First-principles data

Crystal  Space group  System  Method  Remark  Result
bare Ge(100), with buckled dimers (p(2×2))  -  band of the Ge-N stretch of N bonded to two C and Ge (one mode per cell) at the reacting site after the step Hf(NMe2)4 → Hf(NMe2)3* + NMe2*, 1.3 nm² cell  r²SCAN+rVV10  the product may have lower forms  harmonic wavenumber 548 cm-1; harmonic wavenumber with D in place of H 486 cm-1
(0001)-oriented α-Al2O3 with its surface hydroxylated to 15.3 bridging OH per nm²  -  C atom (bonded to 3 H and C; one of 2 alike) of intact adsorbed Mg(EtCp)2, at a coverage of 0.73/nm²  r²SCAN on r²SCAN+rVV10 geometries  partly dissociated, with a bond stretched by over 18%  Bader charge of C (ground state) 0.00 e; Bader charge of C (with the core hole, counting its charge) -1.11 e; adsorbate's gain of Bader electrons with the core hole (which overstates the charge transfer) 0.07; range of the initial-state C 1s shifts over the like atoms (highest less lowest) 0.17 eV
amorphous mixed oxide of indium, gallium and zinc in the atomic proportions 3:2:1  -  O atom (bonded to 3 In and 1 Ga; 2.46 Å from the defect) at an O vacancy with one H 2.8 Å away (charge -1; as H on metal; the missing O was bonded to 4 In; the metals nearest to the vacant site are In at 1.7 Å, In at 2.0 Å, In at 2.2 Å, In at 2.4 Å and Ga at 3.4 Å)  LAK on r²SCAN geometries  such values missed their lab check; a learned potential made the glass; it may ionize in a larger cell; metals trap two of the electrons, and in HSE06 such forms are almost never as stable as charge +1; the sign means little, as η is near 1  quadrupole coupling C_Q of ¹⁷O 2.31 MHz
first transition state in the aqueous cleavage of the Si-H bond of SiH2(GeH3)-H (a cluster model of SiGe) by F⁻ with NH4⁺  -  3 further explicit waters, etchant at 1 mol/L, its parts already together, associative path; at this point: Si-F forms  ωB97M-V/SMD//B3LYP-D4  -  Si-H Wiberg bond order (bond to the leaving group) 0.94; intrinsic atomic orbital charge on the central Si 0.51 e; intrinsic atomic orbital charge on the leaving H -0.15 e; Si-F Wiberg bond order (forming bond) 0.14
amorphous In-Zn oxide (In:Zn = 1:5)  -  O atom (bonded to 4 Zn at 1.90 to 2.07 Å), defect-free, quenched sample 3  LAK on r²SCAN geometries  such values missed their lab check; a learned potential made the glass  quadrupole coupling C_Q of ¹⁷O 1.45 MHz
bare monoclinic ZrO2(-111)  -  ordered monolayer of the carboxylic acid C12H22O2 (R-COOH → RCOO* + H*, R = undec-10-enyl, H* on a surface anion)  r²SCAN+rVV10 on rev-vdW-DF2 geometries  not checked against measurements; a small difference, which magnifies errors  reaction energy per added molecule (on going from 2.25 to 4.51 per nm², negative if favourable) -2.4 eV
Ti  P63/mmc  Be on Ti's site at the top of the slip by 1/3[-12-10] on (10-10)  r2SCAN meta-GGA  this method probably overstates the magnetism  distance from Be to its nearest atom (on the site nearest the fault plane) 2.655 Å; distance from Be to its nearest atom (far from the fault) 2.776 Å
Br/Al(110) at a coverage of 6.7 atoms/nm²  -  recoil ejection of Al from the surface, surface-normal outward recoil, Al with 7 Al-Al / 2 Al-Br bonds to the surface, 2.24 Å below the topmost atom, lateral cell 0.90 nm², 0 K  PBEsol on r²SCAN geometries  the same calculation in r2SCAN missed its lab check on differences between elements' cohesive energies  frozen-atom removal energy (to take neutral Al far away with every atom frozen) 4.49 eV
Si(100)-(2×1), with one OH and one H on each dimer, and every OH on the same side of the row  -  band of the Mo-O stretch of O bonded to Mo and Si (mixed with the Si-O stretch of O bonded to Mo and Si; one mode per cell) at the reacting site after the step O-H* + MoO2Cl2 → O-MoO2Cl* + HCl, 1.2 nm² cell  DFT (PBEsol)  not checked against measurements; the product may have lower forms; rough, from few k-points  infrared intensity (per cell, summed over both in-plane directions) 32 km/mol
the aqueous oxidation of the Si-Si bond of SiH2(SiH3)-SiH3 (a cluster model of silicon) by H2O2  -  2 further explicit waters, etchant at 1 mol/L, multistep oxidation  r²SCAN-D4/SMD//B3LYP-D4  this method missed its lab check  Gibbs energy of the reactant complex relative to the separated reactants (25 °C) 24.5 kJ/mol; Gibbs energy of the first transition state relative to the separated reactants (Si-O forms, 25 °C) 117.3 kJ/mol; Gibbs energy of the intermediate relative to the separated reactants (with the bond whole, 25 °C) 104.0 kJ/mol; Gibbs energy of the second transition state relative to the separated reactants (Si-O forms, Si-Si breaks and O-O breaks, 25 °C) 96.6 kJ/mol; Gibbs energy of the product complex relative to the separated reactants (25 °C) -452.4 kJ/mol
copper  Fm-3m  interstitial H paired with Ni substituting for Cu, periodic simulation cell of 108 sites  RPBE on rescaled r²SCAN geometries  not checked against measurements  binding energy (of the most stable configuration found, positive if they attract) 0.186 eV
β-ZrF4(100) with one added ZrF4 unit  -  added Zr atom (originally bonded to 6 F) carrying 1 OH (the surface has 1 F fewer), 1.54 nm² cell  r²SCAN+rVV10  -  Bader charge of the Zr atom 2.84 e; total Bader charge of the ligands -0.63 e; outward displacement of the Zr atom -0.27 Å; length of the Zr atom's shortest bond to the surface 2.12 Å; number of the Zr atom's remaining bonds to the surface 4
hafnia  Pca21  Hf-site La (La_{Hf}), spin state with total moment 3 μB for defect charge +2 and 2 μB for defect charge +1  HISS  the same atoms are lower as another defect; the spin is unsure; the carrier changes its orbital on the way; such barriers missed their lab check, and real ones can be far lower  Marcus capture barrier (hole capture at charge +1) 0.06 eV
amorphous In-Ga oxide (In:Ga = 1:2)  -  O atom (bonded to 3 In and 1 Ga; 2.64 Å from the defect) at an O vacancy holding one H (charge -1; as H on metal; the missing O was bonded to 1 In and 2 Ga; nearest metals Ga at 1.5 Å, In at 1.6 Å, Ga at 2.3 Å, Ga at 3.3 Å and In at 3.4 Å)  r2SCAN meta-GGA  such values missed their lab check; a learned potential made the glass; metals trap two of the electrons, and in HSE06 such forms are almost never as stable as charge +1  quadrupole coupling C_Q of ¹⁷O 2.88 MHz; field-gradient asymmetry η 0.89
amorphous mixed oxide of indium, gallium and zinc in the atomic proportions 2:1:3  -  O atom (bonded to 1 In, 1 Ga and 2 Zn; 2.81 Å from the defect) at an O vacancy (charge 0; the missing O was bonded to 2 In and 1 Zn; nearest metals Zn at 1.3 Å, In at 2.1 Å, In at 2.2 Å, Ga at 2.9 Å and Ga at 3.0 Å)  LAK on r²SCAN geometries  such values missed their lab check; a learned potential made the glass  quadrupole coupling C_Q of ¹⁷O 2.04 MHz
nitrogen substituting for oxygen near the interface of amorphous SiO2 on amorphous InGaZnO4  -  1.3 Å deep in the a-InGaZnO4 layer measured from interface 1, bonded to 1 Ga and 2 In  HSE06 hybrid DFT  one site in one model  net spin moment (charge state +5) 0.00 μB; length of the N atom's shortest bond, to O (charge state +5) 1.172 Å; intrinsic atomic orbital (IAO) charge of the N atom (charge state +5) 0.33 e
4H-silicon carbide  -  C-site Cl (Cl_{C}), 4H structure, h site of the C sublattice, charge-neutral, 1 unpaired spin  PBEsol (partly with r²SCAN force constants) + T-matrix  not checked against measurements; leaves out scattering by the defect's spin or reorientation; from a small supercell, whose images affect the defect strongly  lowest resonant phonon-scattering frequency (sharp or broad, from the scattering phase shifts) 5.8 THz
SiH3Cl(ads) → SiH2Cl(ads) + H(ads) on TiSi2(111) (C54 phase, Si termination, I precoverage 5.9 nm⁻²)  -  lateral cell area: 1.36 nm²  harmonic transition-state theory on optB88-vdW//rev-vdW-DF2  the same calculation in rev-vdW-DF2 missed its lab check on clean surfaces' barriers; the surface itself rearranges; the layer has a lower arrangement that the search missed; the saddle has no imaginary mode on a rigid slab; the layer rearranges into a higher form than its reference, and a lower one may exist  log10 of the backward rate constant in s⁻¹ (300 °C, per site at unit coverages) 7.7
amorphous In-Ga oxide (In:Ga = 1:5)  -  O atom (neighbours Ga at 1.93 Å (which has 4 O), Ga at 2.17 Å (6 O), In at 2.21 Å (6 O), In at 2.22 Å (5 O)), defect-free, quenched sample 2, 1 eV broadening, energy scale calibrated to ZnO's measured peak  r²SCAN with a full core hole  not checked against measurements; a learned potential made the glass  peak cross-section of the O K-edge absorption (1st of 2 peaks) 1.17 Mb; peak cross-section of the O K-edge absorption (2nd of 2 peaks) 0.86 Mb
La–Si co-doped polar o-phase HfO2 (Pca2_1) with La on 12.5% and Si on 6.25% of cation sites, compensated by vacancies on 3.12% of O sites  -  unstressed, one Hf26La4Si2O62 special quasi-random structure, single-domain, long axis labelled 1, positive 3 along the polarization relative to the fluorite parent phase  HSE06 hybrid DFT  not checked against measurements  piezoelectric constant d33 -1.7 pm/V; piezoelectric constant d31 -3.5 pm/V; piezoelectric constant d32 0.7 pm/V; piezoelectric constant d15 10.7 pm/V; piezoelectric constant d24 30.4 pm/V; piezoelectric constant d33,f of a clamped film (along c) -2.35 pm/V
N2 adsorbate on Ru(0001) predosed with 1.3 dmbd per square nanometre  -  1.59 nm² cell, dmbd: 2,3-dimethylbutadiene  rev-vdW-DF2  this method missed its lab check on clean surfaces  adsorption energy (negative if bound) -0.82 eV
quartz (silicon dioxide)  P3221  Ir in an interstitial position (Ir_{i}), charge +2, spin 1/2, about C1 symmetry, nucleus: Si with 4 O at 1.58 to 1.68 Å, 2.94 Å from the atom with the most spin  DD-PBE0 on HSE06 geometries  -  net spin on the atom (in its Voronoi cell) 0.000 electrons
Cl adatom on Si-terminated IrSi(011) (axes b < a < c) at an P precoverage of 10.2 nm⁻²  -  lateral cell area: 1.57 nm²  r²SCAN+rVV10//rev-vdW-DF2  the same calculation in rev-vdW-DF2 missed its lab check on clean surfaces; the surface itself rearranges; the layer rearranges into a higher form than its reference, and a lower one may exist; an adsorbed state may be short-lived  adsorption energy (negative if bound) -2.60 eV; change in adsorption energy from the clean surface (positive if weaker) 1.20 eV
HfCpCl2 adsorbed on Si-terminated HfSi(210) (axes b < c < a)  -  -  optB88-vdW//rev-vdW-DF2  the same calculation in rev-vdW-DF2 missed its lab check  formation energy (against Hf(s), CH4(g), HCl(g) and H2(g)) -0.70 eV
wurtzite GaN  P63mc  Sn on Ga's site next to interstitial N, in its lowest form at each charge  r2SCAN meta-GGA  not checked against measurements  lowest principal value of the elastic dipole (positive if it expands the crystal) (charge 0) 13.5 eV; middle principal value of the elastic dipole (positive if it expands the crystal) (charge 0) 22.8 eV; highest principal value of the elastic dipole (positive if it expands the crystal) (charge 0) 23.9 eV
amorphous mixed oxide of indium, gallium and zinc in the atomic proportions 2:2:1  -  O atom (of a hydroxyl; neighbours Ga at 1.97 Å (which has 5 O), Ga at 1.99 Å (5 O), Zn at 2.37 Å (5 O); H at 0.990 Å; 0.99 Å from the defect) at interstitial H (charge +1; as a hydroxyl; nearest metals Ga at 2.3 Å, Ga at 2.5 Å, Ga at 2.5 Å, In at 2.6 Å and Zn at 3.0 Å)  LAK with a full core hole on r²SCAN geometries  such values missed their lab check; a learned potential made the glass  shift of the onset of the O K-edge absorption (relative to the same atom without the defect) 2.05 eV; shift of the centroid of the O K-edge absorption (relative to the same atom without the defect) 0.89 eV
the gas-phase dissociative electron attachment e⁻ + MoO2(OiPr) → MoO2⁻ + OiPr  -  -  CCSD(T)//ωB97X-D3(BJ)  not checked against measurements; some of this molecule's thresholds have a large triples correction  thermochemical threshold energy at 0 K 2.64 eV
ligand-transfer intermediate in the gas-phase reaction WO(CH3)Cl3 + Al(CH3)3 → WO(CH3)2Cl2 + Al(CH3)2Cl  -  singlet spin state, old bonds retained alongside the new  PW6B95-D3(BJ)//ωB97X-D3(BJ)  not checked against measurements  enthalpy at 298 K relative to the separated reactants -33.3 kJ/mol
antiferrodistortive STO  -  Ti-site Ir (Ir_{Ti}), spin state with total moment 2 μB for defect charge +1 and 1 μB for defect charge 0  DD-r²SCAN  depends on the cell's size; may include a distortion of the host itself; such values missed their lab check  relaxation energy (charge +1, from the geometry of charge 0) 0.87 eV; Huang Rhys factor (charge +1, from the geometry of charge 0) 16; effective phonon energy (charge +1, along the +1/0 configuration coordinate) 45 meV; relaxation energy (charge 0, from the geometry of charge +1) 0.89 eV; Huang Rhys factor (charge 0, from the geometry of charge +1) 16; effective phonon energy (charge 0, along the +1/0 configuration coordinate) 46 meV
pristine (0001) facet of β-phase Si3N4  -  C atom (in C3H8N; bonded to 3 H and N) of the adsorbed product of the step Hf(NEtMe)4 → Hf(NEtMe)3* + NEtMe*, at a coverage of 0.67/nm²  HSE06 ΔSCF on r²SCAN+rVV10 geometries  not checked against measurements; the surface is metastable, as it has a lower form; the product may have lower forms  core-level C 1s binding-energy shift (relative to C bonded to 3 H and N in gaseous Hf(NEtMe)4, a mean over 4 such atoms) -0.40 eV
V_O with added F near the a-Al2O3/a-SiO2 interface  -  1.2 angstroms inside the Al2O3 (amorphous) from interface 1  HSE06 hybrid DFT  one site in one model; a nearby site is lower; a lower state of another sort isn't counted; includes a wider rearrangement of the stack; a lower structure may be missing; not checked against measurements  binding energy (positive if bound) relative to interstitial F 5.1 Å into the amorphous Al2O3 (Fermi level at the VBM of amorphous Al2O3) 1.87 eV
an N vacancy with added 2 H near the interface of SiO2 on the polar faces of GaN  -  1.3 Å into the GaN from interface 1, the Ga face, (0001), of GaN against SiO2  r2SCAN meta-GGA  one site in one model; the defect moves or rebonds away from this site; includes a wider rearrangement of the stack; an unsure charge correction; its depth differs with its charge; not checked against measurements  passivation reaction energy (negative if exothermic) exchanging atoms with H2 molecules (Fermi level at mid-gap of GaN) -0.17 eV